PBEsol predicts that the (010) surface of FeNbTe2 (Pmna) has a surface energy of 0.07 J/m².
r2SCAN gives the (107) surface of Ni3Pt4 (I4/mmm) a surface energy of 1.76 J/m².
r2SCAN gives the (100) facet of orthorhombic SnZrS₃ (Pnma) a surface energy of 0.15 J/m².
r2SCAN+rVV10 predicts that the (100) facet of tetragonal BeCu₃Te₄ (I4̄2m) has a surface energy of 0.51 J/m².
r2SCAN predicts that the (10-1) surface of PdGeO4 (P21/c) has a surface energy of 1.47 J/m².
r2SCAN predicts that the (11-20) surface of ScTi4Mn2 (R-3m) has a surface energy of 1.72 J/m².
r2SCAN predicts that the (001) facet of orthorhombic NiSc₃C₄ (Immm) (nonmagnetic calculation) has a surface energy of 1.93 J/m².
r2SCAN predicts that the (10-10) surface of Mn3Al (P63/mmc) has a surface energy of 1.54 J/m².
r2SCAN predicts that the (110) facet of cubic Fe₁₆Ti₄Hf₃Sb (P4̄3m) has a surface energy of 2.41 J/m².
r2SCAN predicts that the (114) facet of orthorhombic Ni₄Er₃Ge₄ (Immm) (nonmagnetic calculation) has a surface energy of 1.52 J/m².
r2SCAN gives the (310) facet of monoclinic La₄SbO₄I (C2/m) a surface energy of 0.63 J/m².
r2SCAN predicts that the (110) facet of monoclinic NbO₅P (Cc) has a surface energy of 1.03 J/m².
PBEsol gives the (101) facet of monoclinic CuFeYGe₂ (P2₁/m) a surface energy of 1.55 J/m².
PBEsol gives the (511) facet of lacunar spinel V₄GaS₈ (F4̄3m) a surface energy of 0.62 J/m².
r2SCAN gives the (103) facet of tetragonal Sn₄Ni₄Ta₃ (I4̄2m) (nonmagnetic calculation) a surface energy of 1.87 J/m².
PBEsol predicts that the (110) facet of κ-carbide AlFe₃C has a surface energy of 2.84 J/m².